{"formula": "LaYMg3", "sg": "No. 74", "xc": "r²SCAN", "N(E_F) [per eV per atom]": 0.71}
{"formula": "Ta2GeC", "sg": "No. 194", "xc": "r²SCAN", "free-carrier plasma energy without interband screening [eV]": 4.72, "lowest principal unscreened plasma frequency [eV]": 4.55, "energy of the lowest plasmon mode [eV]": 21.61, "plasmonic FOM (−Re ε/Im ε) at 633 nm": 0.07, "solar absorptance of an opaque sample [%]": 43, "luminous transmittance T_lum for a 10 nm thin film [%]": 24}
{"formula": "Rb8Au5Br", "sg": "No. 82", "xc": "r²SCAN", "Drude plasma energy ħΩ_p [eV]": 1.02, "Fermi velocity v_F (rms) [×10⁵ m/s]": 1.63, "interconnect figure of merit ρλ [×10⁻¹⁶ Ω m²]": 84.9, "lowest free-carrier plasma energy [eV]": 0.81, "largest principal value of ω_p [eV]": 1.10, "ρλ along the most favorable axis [×10⁻¹⁶ Ω m²]": 74.2}
{"formula": "ordered Mg0.25Hg0.75Te", "sg": "No. 121", "xc": "r2SCAN+rVV10", "electric field gradient (EFG) V_zz at magnesium nuclei [×10²¹ V/m²]": 0.00, "electric field gradient (EFG) V_zz at tellurium nuclei [×10²¹ V/m²]": -17.4, "Te quadrupolar asymmetry parameter η_Q": 0.01}